Simulation summary

an O vacancy near the interface of SiO2 on Si0.5Ge0.5(001) strained to Si, 4.5 Å into the amorphous SiO2 from interface 2, at a site bonded to 2 Si
functional: DFT-HSE06
remark: one site in one model; one charge is only metastable; not converged with the cell's size; this method missed its lab check
transition level above valence band of Si0.5Ge0.5 (+2/+1): -0.39 eV
transition level below conduction band of Si0.5Ge0.5 (+2/+1): 1.12 eV
transition level above valence band of amorphous SiO2 (+2/+1): 4.02 eV
transition level below conduction band of amorphous SiO2 (+2/+1): 3.46 eV
transition level above valence band of Si0.5Ge0.5 (+2/0): -1.39 eV
transition level below conduction band of Si0.5Ge0.5 (+2/0): 2.13 eV